Simulation summary

- amorphous Al2O3 with 7.2 OH groups/nm², N atom (bonded to H and 2 C, and to Al of the surface) of intact adsorbed HNMe2, coverage 0.90 per nm²: r2SCAN ΔSCF on r2SCAN+rVV10 geometries (remark: not checked against measurements; one small patch, and a learned potential made the glass; the surface is metastable, as it has a lower form) core-level N 1s binding-energy shift (relative to N bonded to H and 2 C in gaseous HNMe2) 1.03 eV, initial-state part of the N 1s shift (relative to N bonded to H and 2 C in gaseous HNMe2) 2.20 eV, final-state (screening) part of the N 1s shift (relative to N bonded to H and 2 C in gaseous HNMe2) -1.17 eV